| crystal | space group | system | functional | remark | result |
|---|---|---|---|---|---|
| interstitial Ag atom in a-SiO2 with an OH:Si ratio of 1:6 | - | q = +2 e, Fermi level in mid-gap, arithmetic mean over the global-minimum sites of the cells | r²SCAN+rVV10 on r²SCAN geometries | not checked against measurements; the glass is a bond-switching model; an electronic state is unsure | solution energy (against bulk Ag) 5.14 eV; solution energy (against a free Ag atom) 1.97 eV |
| nickel silicide (NiSi2) | #225 | La incorporated on the Si sublattice, chemical potentials bounded by the elemental phases or spontaneous vacancy formation, competing compounds not considered | RPBE on r²SCAN geometries | not checked against measurements | solution energy (Ni-rich, La from bulk La) 2.06 eV; solution energy (Si-rich, La from bulk La) 2.53 eV |
| molybdenum carbide (MoC) | #187 | Cd incorporated on the Mo sublattice, chemical potentials bounded by the elemental phases or spontaneous vacancy formation, competing compounds not considered | optB86b-vdW on r²SCAN geometries | not checked against measurements | solution energy (Mo-rich, Cd from bulk Cd) 5.34 eV; solution energy (C-rich, Cd from bulk Cd) 4.89 eV |
| iridium oxide (IrO2) | #136 | C bound to the Ir vacancy, C–O coordination number 3, E_f(V_Ir) included, reference states: diamond and elemental Ir | PBEsol on rescaled r²SCAN geometries | not checked against measurements | solution energy (without zero-point energy) 2.41 eV |
| tantalum silicide (TaSi2) | #180 | Cl in an interstitial position, lowest-energy site, Cl coordinated by 6 Si and 2 Ta, host Si atoms pushed off their lattice sites, referenced to Cl2 gas | r2SCAN | not checked against measurements | solution energy (without zero-point energy) 6.69 eV; solution energy (with zero-point energy) 6.72 eV |
| IrSi | Pnma | Cu on Si's site | PBEsol on r²SCAN geometries | not checked against measurements | solution energy (against bulk Cu and bulk Si) 2.63 eV |
| amorphous GeO2 | - | one He atom, at one cell's lowest site, centred 3.1 Å from the nearest atom of the undisturbed glass, closest contact He to O 3.09 Å | rev-vdW-DF2 on r²SCAN+rVV10 geometries | not checked against measurements; a learned potential made the glass | solution energy (from the free gas, negative if bound) -0.05 eV |
| an extra Ga atom in amorphous Pd80Si20 | - | relaxed from the largest voids, mean over sites | RPBE on r²SCAN geometries | not checked against measurements; a learned potential made the glass | solution energy (against bulk Ga) -0.91 eV |
| molybdenum phosphide (MoP) | #187 | Re in an interstitial position | r2SCAN | not checked against measurements | solution energy (against bulk Re) 7.49 eV |
| interstitial Ti in amorphous Al3O3N | - | q = +1 e, Fermi level in mid-gap, arithmetic mean over the global-minimum sites of the cells | r²SCAN+rVV10 on r²SCAN geometries | not checked against measurements; a learned potential made the glass; charge or spin leaves the guest in some cells | solution energy (against bulk Ti) 0.54 eV; solution energy (against a free Ti atom) -4.33 eV |
| TaN | P-6m2 | Pt on Ta's site | r2SCAN | not checked against measurements | solution energy (against bulk Pt and bulk Ta) 4.93 eV |
| interstitial Sn solute atom in hydrogenated amorphous silicon carbonitride SiCN:H (21% H) | - | q = +4 e, Fermi level in mid-gap, arithmetic mean over the global-minimum sites of the cells | DD-PBE0 on r²SCAN geometries | not checked against measurements; the glass is a bond-switching model; charge or spin leaves the guest in some cells; the guest binds to a flaw of the glass in some cells | solution energy (against a free Sn atom) 1.80 eV |
| interstitial W in a-SiN:H with 20 at.% H | - | q = +3 e, Fermi level in mid-gap, arithmetic mean over the global-minimum sites of the cells | PBEsol on r²SCAN geometries | not checked against measurements; the glass is a bond-switching model; the glass settled further in some cells | solution energy (against bulk W) 6.47 eV; solution energy (against a free W atom) -2.68 eV |
| tungsten nitride (WN) | #221 | O bound to the W vacancy, 3 W neighboring O, off-lattice displacement of host N, counting the cost of forming the vacancy, O and W chemical potentials from gas-phase O2 and elemental W | r²SCAN+rVV10 on rescaled r²SCAN geometries | not checked against measurements | solution energy (without zero-point energy) -0.37 eV; solution energy (with zero-point energy from r2SCAN) -0.33 eV |
| titanium carbide (TiC) | #225 | I bound to the C vacancy, I with 6 Ti and 12 C neighbors, incl. vacancy formation, μ_I from HI with H2 released, μ_C from pure C | PBEsol on rescaled r²SCAN geometries | not checked against measurements; the small cell strains the trapped impurity, raising its energy | solution energy (without zero-point energy) 6.16 eV; solution energy (with zero-point energy from r2SCAN) 6.20 eV |
| tungsten silicide (WSi2) | #139 | Ge in an interstitial position | PBEsol on r²SCAN geometries | not checked against measurements; may not be converged with the cell's size; it pushes an atom of Si off its site | solution energy (against bulk Ge) 6.78 eV |
| TiTaN2 | I41/amd | Rh on Ta's site, an ordered alloy | r2SCAN | not checked against measurements | solution energy (against bulk Rh and bulk Ta) 2.64 eV |
| nickel silicide (Ni3Si) | #221 | Au incorporated on the Ni sublattice | PBEsol on r²SCAN geometries | not checked against measurements | solution energy (against bulk Au and bulk Ni) 1.37 eV |
| interstitial Ga in amorphous Cu50Zr50 | - | relaxation started from the biggest holes in the network, averaged over sites | r2SCAN | not checked against measurements; a learned potential made the glass | solution energy (against bulk Ga) -0.68 eV |
| VN | P-6m2 | Ni on N's site, rich limits set by the pure elements or spontaneous vacancies, ignoring other compounds | optB86b-vdW on r²SCAN geometries | not checked against measurements | solution energy (V-rich, Ni from bulk Ni) 4.84 eV; solution energy (N-rich, Ni from bulk Ni) 7.58 eV |
| zirconium boride (ZrB2) | #191 | F bound to the B vacancy, F adjacent to 3 Zr and 4 B, including the cost of creating the B vacancy, relative to gas-phase F2 and pure boron | RPBE on rescaled r²SCAN geometries | not checked against measurements | solution energy (without zero-point energy) 3.04 eV; solution energy (with zero-point energy from r2SCAN) 3.09 eV |
| interstitial Mg in amorphous Hf41Si11N48 | - | relaxation started from the biggest holes in the network, averaged over sites | PBEsol on r²SCAN geometries | not checked against measurements; a learned potential made the glass | solution energy (against bulk Mg) 0.17 eV |
| single Ir interstitial in H-free a-SiOC containing 9% C | - | q = +1 e, Fermi level in mid-gap, arithmetic mean over the global-minimum sites of the cells | DD-PBE0 on r²SCAN geometries | not checked against measurements; the glass is a bond-switching model | solution energy (against a free Ir atom) -2.61 eV |
| Ti-Al compound TiAl3 | #139 | Y incorporated on the Ti sublattice | optB86b-vdW on r²SCAN geometries | not checked against measurements | solution energy (against bulk Y and bulk Ti) 0.94 eV |
| Os-Al compound OsAl | #221 | Zn incorporated on the Os sublattice | optB86b-vdW on r²SCAN geometries | not checked against measurements | solution energy (against bulk Zn and bulk Os) 0.37 eV |
| interstitial Sn in amorphous W64B20N16 | - | relaxation started from the biggest holes in the network, averaged over sites | RPBE on r²SCAN geometries | not checked against measurements; a learned potential made the glass; an estimate, as the glass settled further at some sites | solution energy (against bulk Sn) 1.86 eV |
| titanium silicide (TiSi2) | #63 | Re in an interstitial position | RPBE on r²SCAN geometries | not checked against measurements | solution energy (against bulk Re) 2.44 eV |
| Ti3SiC2 | #194 | La incorporated on the Si sublattice | optB86b-vdW on r²SCAN geometries | not checked against measurements | solution energy (against bulk La and bulk Si) 2.75 eV |